Computed values

According to DFT (PBE), Ta (space group Fm$\bar{3}$m) (remark: doubtful: the cell is unstable against strain in DFT) has a single-crystal elastic constant C11 of 116.8 GPa, a single-crystal elastic constant C12 of 229.7 GPa and a single-crystal elastic constant C44 of 61.19 GPa. According to PET-OMat-S (machine-learned potential), Hg2SSe (space group R-3m) (on the lattice of Pb2SSe) has a single-crystal elastic constant C11 of 29.12 GPa, a single-crystal elastic constant C12 of 12.13 GPa, a single-crystal elastic constant C13 of 2.07 GPa, a single-crystal elastic constant C33 of 38.55 GPa and a single-crystal elastic constant C44 of 0.62 GPa. At the MACE-MPA-0 (machine-learned potential) level, In$_{3}$Pd$_{3}$Cu$_{2}$Au$_{4}$ (space group P3m1) shows a single-crystal elastic constant C11 of 70.61 GPa, a single-crystal elastic constant C12 of 88.30 GPa, a single-crystal elastic constant C13 of 69.89 GPa, a single-crystal elastic constant C33 of 117.6 GPa and a single-crystal elastic constant C44 of 24.51 GPa. At the PET-OMat-S (machine-learned potential) level, BiLaNa$_{2}$Sb (space group P4/nmm) shows a single-crystal elastic constant C11 of 43.23 GPa, a single-crystal elastic constant C12 of 18.46 GPa, a single-crystal elastic constant C13 of 18.89 GPa, a single-crystal elastic constant C33 of 51.03 GPa and a single-crystal elastic constant C44 of -60.03 GPa. According to SevenNet-l3i5 (machine-learned potential), GaNiAuCu (space group F$\bar{4}$3m) has a single-crystal elastic constant C11 of 144.3 GPa, a single-crystal elastic constant C12 of 160.8 GPa and a single-crystal elastic constant C44 of 36.79 GPa. According to MACE-MPA-0 (machine-learned potential), ScBN$_{2}$ (space group P3m1) (with the lattice vectors of AlBN$_{2}$) has a single-crystal elastic constant C11 of 379.7 GPa, a single-crystal elastic constant C12 of 261.7 GPa, a single-crystal elastic constant C13 of 307.1 GPa, a single-crystal elastic constant C33 of 601.9 GPa and a single-crystal elastic constant C44 of -384.9 GPa. According to MACE-MPA-0 (machine-learned potential), FeScO$_{3}$ (space group R3m) has a single-crystal elastic constant C11 of 179.7 GPa, a single-crystal elastic constant C12 of 71.10 GPa, a single-crystal elastic constant C13 of 11.35 GPa, a single-crystal elastic constant C33 of 153.4 GPa and a single-crystal elastic constant C44 of -55.20 GPa. According to DFT (LDA), Ru (space group Im-3m) (remark: doubtful: the cell is unstable against strain in DFT) has a single-crystal elastic constant C11 of 71.68 GPa, a single-crystal elastic constant C12 of 464.6 GPa and a single-crystal elastic constant C44 of 207.4 GPa. At the PBE+D3(BJ) level, AgLiO (space group F$\bar{4}$3m) (remark: doubtful) shows a single-crystal elastic constant C11 of 126.9 GPa, a single-crystal elastic constant C12 of 61.36 GPa and a single-crystal elastic constant C44 of -295.9 GPa. According to MACE-MPA-0 (machine-learned potential), TiZr$_{2}$HfSe$_{8}$ (space group I$\bar{4}$2m) has a single-crystal elastic constant C11 of 98.05 GPa, a single-crystal elastic constant C12 of 84.74 GPa, a single-crystal elastic constant C13 of 44.26 GPa, a single-crystal elastic constant C33 of 104.8 GPa and a single-crystal elastic constant C44 of -25.72 GPa. At the MACE-MPA-0 (machine-learned potential) level, NiPd$_{2}$CoFe$_{4}$ (space group R3m) shows a single-crystal elastic constant C11 of 269.8 GPa, a single-crystal elastic constant C12 of 139.1 GPa, a single-crystal elastic constant C13 of 101.8 GPa, a single-crystal elastic constant C33 of 299.3 GPa and a single-crystal elastic constant C44 of 9.44 GPa. At the SevenNet-0 (machine-learned potential) level, Sc$_{2}$O$_{2}$S (space group I4/mmm) shows a single-crystal elastic constant C11 of 230.4 GPa, a single-crystal elastic constant C12 of 66.12 GPa, a single-crystal elastic constant C13 of 53.88 GPa, a single-crystal elastic constant C33 of 227.4 GPa and a single-crystal elastic constant C44 of -2.26 GPa. At the PET-OMat-S (machine-learned potential) level, MoCrN$_{2}$ (space group P3m1) shows a single-crystal elastic constant C11 of 245.7 GPa, a single-crystal elastic constant C12 of 189.2 GPa, a single-crystal elastic constant C13 of 184.8 GPa, a single-crystal elastic constant C33 of 339.0 GPa and a single-crystal elastic constant C44 of -70.21 GPa. According to SevenNet-0 (machine-learned potential), Na$_{2}$S (space group P6$_{3}$/mmc) has a single-crystal elastic constant C11 of 52.64 GPa, a single-crystal elastic constant C12 of 62.70 GPa, a single-crystal elastic constant C13 of 17.73 GPa, a single-crystal elastic constant C33 of 32.32 GPa and a single-crystal elastic constant C44 of 16.63 GPa. At the PET-MAD-S 1.6 (machine-learned potential) level, Al$_{2}$In$_{2}$BN$_{5}$ (space group R3m) shows a single-crystal elastic constant C11 of -1465 GPa, a single-crystal elastic constant C12 of 1859 GPa, a single-crystal elastic constant C13 of 105.2 GPa, a single-crystal elastic constant C33 of 447.6 GPa and a single-crystal elastic constant C44 of -26.95 GPa. According to EAM (force field), AlCu$_{2}$Ag (space group R3m) has a single-crystal elastic constant C11 of 138.4 GPa, a single-crystal elastic constant C12 of 85.19 GPa, a single-crystal elastic constant C13 of 63.59 GPa, a single-crystal elastic constant C33 of 152.8 GPa and a single-crystal elastic constant C44 of 1.41 GPa.